First-principles data

Within PET-OMAD-S (machine-learned potential), trigonal indium gallium nitride In<sub>2</sub>GaN<sub>3</sub> [P-3m1, no. 164] (under biaxial strain of +2.25% in the (10-10) plane) (remark: without LO-TO splitting) is found to have a highest zone-center phonon of 523 cm-1.

Within PBE, trigonal HfSiC<sub>2</sub> [P3m1, no. 156] (-2% axial strain in the [0001] direction) is found to have an electron effective mass of 0.30 m_e.

Within PBEsol, orthorhombic calcium magnesium copper oxide CaMgCuO<sub>3</sub> [Imm2, no. 44] (at a pressure of 4 GPa) is found to have a volume of 10.8 Å³/atom.

Pb2SnTiO6 [P4mm] was studied in r2SCAN, where its hole mass (harmonic mean over directions) equals 0.705 m_e.

Within r2SCAN, Ga2Al3P4As [Imm2] is found to have a lattice constant a of 3.893 Å, a lattice constant b of 3.893 Å, a lattice constant c of 27.52 Å, a density of 3.339 g/cm³ and a mean distance to the nearest neighbour of 2.377 Å.

Within r2SCAN, orthorhombic rhodium platinum oxide RhPtO<sub>4</sub> [Pmmm, no. 47] (under biaxial strain of +2.4% in the (001) plane) is found to have a density of states within about 0.4 eV of the Fermi level of 0.560 states/eV per atom.

Within WC, tetragonal BaNi<sub>2</sub>GeIn [I4mm, no. 107] (remark: doubtful: it includes the strain energy of another functional's geometry) is found to have a formation energy of -0.33 eV/atom.

Within r2SCAN, tetragonal tantalum tungsten carbide Ta<sub>3</sub>W<sub>2</sub>C<sub>5</sub> [I4/mmm, no. 139] (under biaxial strain of -0.8% in the (001) plane) is found to have a density of states within about 0.2 eV of the Fermi level of 0.316 states/eV per atom.